{"compound": "gas-phase proton-transfer reaction Mo(CH₃O)F₅ + CH₃OH → Mo(CH₃O)₂F₄ + HF", "method": "PBE0-D3(BJ)//ωB97X-D3(BJ)", "remark": "the same calculation in ωB97M-V missed its lab check on activation energies", "activation enthalpy at 298 K (from separated reactants, singlet path) [kJ/mol]": 37.6}
{"compound": "product complex (PC) of the gas-phase protolysis reaction V(N(CH₃)₂)4 + N₂H₄ → V(N(CH₃)₂)3(NH₂NH) + HN(CH₃)₂", "system": "spin-1/2 state", "method": "ωB97X-D3(BJ)", "entropy at 298 K and 1 bar relative to the separated reactants [J/(mol K)]": -154.6, "total Hirshfeld charge on the first reactant's atoms [e]": -0.08, "net spin population on the first reactant's atoms": 0.99}
{"compound": "magnesia", "system": "vacancy-Ti pair (v(O)–Ti(Mg)), charge 0, spin 1, about C4v symmetry, nucleus: O with 6 Mg at 2.09 to 2.12 Å, 3.59 Å from the atom with the most spin, mean of 4 alike", "method": "DD-PBE0 on HSE06 geometries", "isotropic ¹⁷O hyperfine coupling a [MHz]": -2.21, "axial ¹⁷O hyperfine coupling b (A∥ = a + 2b) [MHz]": -0.69, "quadrupole coupling eQVzz/h of ¹⁷O [MHz]": -0.02, "net spin on the atom (in its Voronoi cell) [electrons]": 0.007}
{"compound": "Ir self-diffusion along the coincidence interface of Ir(111) with Ti-terminated TiN(111)", "system": "matched at 16:13 surface cells, rotated by 13.9°, TiN strained by 0.8% and 0.8%", "method": "RPBE", "remark": "the same calculation in r2SCAN missed its lab check; an idealized interface; metastable, as the host can rebuild around the defect", "formation energy of the Ir vacancy [eV]": 1.14}
{"compound": "diamond (carbon)", "system": "substitutional O impurity (O(C)), μ_tot(q = +1) = 1 μB, μ_tot(q = 0) = 0 μB", "method": "DFT-HSE06", "remark": "the spin is unsure; may be a broken-symmetry spin state", "transition level above valence band (+1/0) [eV]": 2.08, "transition level below conduction band (+1/0) [eV]": 3.22}
{"compound": "Q³ α-cristobalite SiO₂(101) surface (4.9 SiOH nm⁻²)", "system": "band of the symmetric C-H stretch of CH3 bonded to Si (3 modes per cell) at the reacting site before the step O-SiMe3* + InMe3 → O-InMe2* + SiMe4 (earlier: SiMe3(NMe2) binds at O-H and loses NMe2 as HNMe2), computational cell 1.6 nm² in area", "method": "rev-vdW-DF2", "remark": "such values missed their lab check in r2SCAN+rVV10", "harmonic wavenumber (intensity-weighted mean) [cm-1]": 2931}
{"compound": "LiF(100)", "system": "ligand transfer F* + BFCl2 → Cl* + BF2Cl, which hands Cl to a top Li atom (originally bonded to 5 F), 1.18 nm² cell", "method": "rev-vdW-DF2//r²SCAN+rVV10", "remark": "r2SCAN+rVV10 missed its lab check on barriers; a higher saddle may lie on the way; a lower path may exist; the saddle covers only a later part of the step; the saddle covers only part of the step", "reverse barrier (from the adsorbed products) [eV]": 0.27}
{"compound": "P21/c ZrO₂ with 12.5% of the cations replaced by Al, charge-balanced by O vacancies at 3.12% site concentration", "system": "film constrained in plane to the (111) net of the polar phase, biaxially strained by +2%, own lowest-energy orientation, alloy modeled by one Zr₂₈Al₄O₆₂ SQS", "method": "r²SCAN+rVV10", "remark": "not checked against measurements", "shortest edge of the pseudocubic cell [Å]": 4.931, "middle edge of the pseudocubic cell [Å]": 5.133, "longest edge of the pseudocubic cell [Å]": 5.328}
{"compound": "Ge(111) with a full layer of H, one on each top Ge atom", "system": "etch step (*Ge)GeI3 + I(g) → *Ge• + GeI4(g) (I• breaking the last Ge-Ge back bond), periodic surface cell, 1.25 nm² in area", "method": "rev-vdW-DF2//r²SCAN+rVV10", "remark": "not checked against measurements; without the halogen atom's spin-orbit coupling", "adsorption energy before reaction (negative if bound) [eV]": -0.64, "reaction energy (from the separated reactants to the separated products, at the best site found) [eV]": -0.10}
{"compound": "ruthenium aluminide", "space_group": "Pm3̄m", "system": "randomly placed Ar atoms on Ru sites, 12% of Ru sites, equivalent to 6.1 per 100 total lattice sites", "method": "DFT-PBEsol", "remark": "many defects may have changed form on relaxing", "typical distance from Ar to the nearest Ar [Å]": 3.24, "typical distance from Ar to the nearest Ru [Å]": 2.71, "typical distance from Ar to the nearest Al [Å]": 2.63, "typical distance from Ru to the nearest Ru [Å]": 2.95, "typical distance from Ru to the nearest Al [Å]": 2.49, "typical distance from Al to the nearest Al [Å]": 2.83}
{"compound": "aluminum arsenide", "space_group": "F4̄3m", "system": "S on As's site at the As core of the 90° Shockley partial, Burgers vector 1/6⟨112⟩, line along ⟨110⟩, glide plane (111), core structure: glide set, with the double-period reconstruction, one defect per 16.1 Å of line", "method": "DFT-r2SCAN", "distance from S to its nearest atom (in the bulk, charge +1) [Å]": 2.47, "Löwdin charge of S (in the bulk, charge +1) [e]": -0.24}
{"compound": "solid Fe2(C2H4OSe2)(CO)6 (C2H4OSe2 has SMILES [Se-]COC[Se-])", "system": "molecular crystal, space group P21, 2 formula units per primitive cell, an ordered model of a disordered crystal", "method": "rev-vdW-DF2", "remark": "this method missed its lab check on differences between like compounds; this functional's sublimation energies depend on the pseudopotentials", "static sublimation energy (no vibrations) [kJ/mol]": 107.1, "sublimation enthalpy at 298 K [kJ/mol]": 102.2, "energy to separate the crystal into unrelaxed molecules [kJ/mol]": 108.3, "energy change of a free molecule on relaxing from its shape in the crystal [kJ/mol]": -1.2}
{"compound": "hafnium orthosilicate", "space_group": "I4₁/amd", "system": "K substitutional on Hf (K(Hf))", "method": "r²SCAN with HSE06 band edges + a polaron self-interaction correction", "remark": "such peaks were too low in GaN", "emission peak if radiative (electron capture at charge -2) [eV]": 3.97}
{"compound": "A-type lanthana", "system": "Li substitutional on La (Li(La))", "method": "DFT-r2SCAN", "Bader charge of the Li atom (defect charge 0) [e]": 0.91, "Bader charge of the Li atom (defect charge -2) [e]": 0.91}
{"compound": "aluminum nitride", "system": "Li-Ga pair (Li(Al)–Ga(Al)), charge -2, atom: Li with 4 N at 2.01 to 2.06 Å, part of the defect", "method": "DFT-r2SCAN", "Bader charge of Li (ground state) [e]": 0.83}
{"compound": "beta-Ga2O3", "space_group": "C2/m", "system": "Be on Ga's site next to S on O's site, charge -1, on the Ga site with 4 O at 1.84 to 1.87 Å and the O site with 3 Ga at 1.84 to 1.94 Å, atom: Be with 3 O at 1.62 to 1.68 Å and 1 S at 2.13 Å, part of the defect", "method": "r²SCAN ΔSCF", "remark": "such values missed their lab check, which had only other elements", "core-level Be 1s binding-energy shift (relative to Be on Ga's site at charge -1) [eV]": -0.23}